compound & symmetry & case & functional & result \\
\hline
orthorhombic Ge$_{2}$N$_{2}$O & Cmc2$_{1}$ & under biaxial strain of +2% in the (001) plane & DFT (PBE) & energy relative to the unstrained structure 6.316 meV per atom; average of the two in-plane principal stresses (tension taken as positive) 3.919 GPa \\
orthorhombic Al$_{2}$CuRu & Cmmm & biaxially strained by -1.5% in the (100) plane, cell otherwise fixed & PET-MAD-S 1.6 (machine-learned potential) & energy relative to the unstrained structure 6.992 meV per atom; average of the two in-plane principal stresses (tension taken as positive) -5.950 GPa \\
In$_2$GaAlO$_6$ & R3 & +1.5% biaxial strain in the (11-20) plane, other dimensions held & DFT (PBEsol) & energy relative to the unstrained structure 5.283 meV per atom; average of the two in-plane principal stresses (tension taken as positive) 5.530 GPa \\
tetragonal LaAlGe (lanthanum aluminum germanide) & I4$_{1}$md & uniaxial [110] strain of +0.75% & PET-OMat-S (machine-learned potential) & energy relative to the unstrained structure 0.523 meV per atom; uniaxial stress (+ tensile, − compressive) 0.915 GPa \\